| compound | space group | theory | net magnetic moment μ [μB per atom] |
|---|---|---|---|
| FeV3S6 | R-3 | r2SCAN | 0.10 |
| intermetallic ScFe2Al10 | Cmcm, orthorhombic | r2SCAN | 0.00 |
| manganese scandium oxide MnSc6O12 | R-3, rhombohedral | r²SCAN+U | 0.11 |
| intermetallic V6AuGa | C2/m, monoclinic | r2SCAN | 0.07 |
| intermetallic VCr7 | I4/mmm, tetragonal | r2SCAN | 0.02 |
| calcium osmium fluoride CaOsF6 | R-3, rhombohedral | r2SCAN | 0.00 |
| strontium rhodium ruthenium oxide SrRhRuO6 | P312, trigonal | r2SCAN | 0.00 |
| lead iron fluoride Pb3Fe2F12 | P-1, triclinic | r²SCAN+U | 0.00 |